| Crystal | Method | Interface energy E_int [J m⁻²] |
|---|---|---|
| Mo3Ga deposited on AlN(10-10) | r²SCAN | 2.45 |
| Mo3Ge deposited on ZnTe(001) | r²SCAN | 1.72 |